First-principles data

| formula | system | functional | remark | hole capture barrier from Marcus theory (initial charge state -2) [eV] |
|---|---|---|---|---|
| germanium (Ge) | divacancy (V2), net spin 1 μB at charge -1 and 2 μB at charge -2 | DD-r²SCAN | the spin is unsure; a lower electronic state was found; less sure for a partly filled level; depends on the cell's size; other motions may carry the capture; such barriers missed their lab check, and real ones can be far lower | 0.94 |